Calculated properties

Crystal & System & Method & Result \\
\hline
BF3 adsorbed on β-Si3N4(0001) with 6.0 NH2 and 6.0 NH per nm² & coverage 0.67 per nm², intact & r2SCAN+rVV10 & shortest adsorbate–surface B–N distance 1.62 Å; shortest H···F hydrogen-bond distance (surface N-H donor) 2.11 Å; maximum change in B–F bond length upon adsorption 0.080 Å \\
BF3 adsorbed on bare TiN(100) & coverage 0.86 per nm², intact & vdW-DF2 & shortest adsorbate–surface B–N distance 1.52 Å \\